Simulation summary

According to r2SCAN, TaNi3Zn2 (P4/mmm) has an interband ε_2 at 0.5 eV of 71, an interband ε_2 at 0.75 eV of 52, an interband ε_2 at 1 eV of 34, an interband ε_2 at 1.25 eV of 27, an interband ε_2 at 1.5 eV of 24 and an interband ε_2 at 2 eV of 17.

At the r2SCAN level, MgAg5 (Cmmm) shows an interband ε_2 at 3 eV of 3.8 and an interband ε_2 at 5 eV of 3.7.